Simulation summary

(-111)-oriented monoclinic ZrO<sub>2</sub> after surface hydroxylation (4.5 × 10¹⁴ OH/cm² in bridging sites), surface Zr atom (bonded to 6 O, and to N of the adsorbate; 1.4 Å below the adsorbate-free surface's top heavy atom; one of 2 alike) beside intact adsorbed Hf(NEtMe)4, coverage 0.75 per nm²
functional: HSE06 ΔSCF on r2SCAN+rVV10 geometries
remark: its lab check passed, but had no case like this; at best metastable, as a reacted form is lower; a bond of the surface opens; less sure for a transition metal in a compound
binding energy offset of the zirconium 3d5/2 photoemission peak from the substrate's own peak: 0.02 eV